DFT results

With MACE-MPA-0 (machine-learned potential), we obtain for the (11-20) face of SrPtAs (space group P-6m2) (10.6 Å slab) an E_surf of 0.89 J/m².